Q: What does DFT-PBE give for Al3PAsSb (space group P3m1)?
A: The ΔE_f is -0.4 eV/atom.

Q: What does DFT-PBEsol give for MgZn4O5 (space group #12)?
A: The calculated maximum gap around the Fermi energy is 1.372 eV and the calculated energy gap between occupied and unoccupied states is 1.372 eV.
As measured, Zn0.8Mg0.2O (alloy, wurtzite, P63mc) has an optical gap of 3.75 eV (film, 300 K, nominal composition, Mg fraction 0.1725 by EDX, Tauc plot of absorption).

Task: estimate the r2SCAN+D3(BJ)-ATM result for the (100) surface of Li2MgZrO4 (space group I-4m2) (6.3 Å film).
Answer: electron affinity χ 1.9 eV

Task: estimate the DFT-PBEsol result for Pd2SeO (space group #69).
Answer: atomic volume 16 Å^3/atom

Task: estimate the DFT-PBE result for Fe substituting for Mn in AlB2-type MnB2 (space group P6/mmm) (1 in 8).
Answer: density of states within about 0.4 eV of the Fermi energy 0.298 states/eV per atom, degree of spin polarisation around E_F 13.55 %, total spin magnetic moment of the cell 0.736 Bohr magnetons and largest local spin magnetic moment μ_spin 2.358 Bohr magnetons

Task: estimate the DFT-PBEsol result for As substituting for S (next to 2 Sn and 1 Ti) in TiSn3S8 (space group R-3m) (1 in 16) (remark: doubtful).
Answer: total spin magnetic moment of the cell 0.129 Bohr magnetons and largest local spin magnetic moment μ_spin 0.038 Bohr magnetons

Task: estimate the DFT (LDA) result for a Li_{Cu} center in θ-Al2Cu (sublattice concentration 1/8).
Answer: substitution energy 0.6 eV

Task: estimate the DFT-PBEsol result for a Li_{Cu} center (site 4 of 4) in Co2NiCu2 (space group #156) (with 8.33% lithium) (remark: doubtful).
Answer: density of states within about 0.4 eV of the Fermi energy 0.850 states/eV per atom, degree of spin polarisation around E_F -54.50 % and total spin magnetic moment of the cell 22.43 Bohr magnetons